Computed values

crystal & system & theory & remark & ground-state Bader charge of C [e] \\
\hline
(101)-oriented α-cristobalite SiO$_2$ with a single-silanol surface concentration of 4.9 × 10¹⁴ cm⁻² & C atom (in C2H3Cl2HfO2; bonded to 2 O and C) of the adsorbed product of the step O-HfCl3* + AcOH → O-HfCl2(OAc)* + HCl (earlier: HfCl4 binds at O-H and loses Cl as HCl), θ = 0.61 nm⁻² & r2SCAN on r2SCAN+rVV10 geometries & the product may have lower forms & 1.57 \\